{"formula": "amorphous In-Zn oxide (In:Zn = 2:1)", "case": "In atom (bonded to 6 O; 2.88 Å from the defect) at interstitial H (charge +1; as a hydroxyl; nearest metals Zn at 2.4 Å, Zn at 2.6 Å, In at 2.7 Å, In at 2.9 Å and In at 2.9 Å)", "xc": "r²SCAN", "remark": "such values missed their lab check, which had only other elements; a learned potential made the glass", "¹¹⁵In quadrupole coupling C_Q (eQV_zz/h) [MHz]": -230, "electric field gradient asymmetry parameter": 0.16}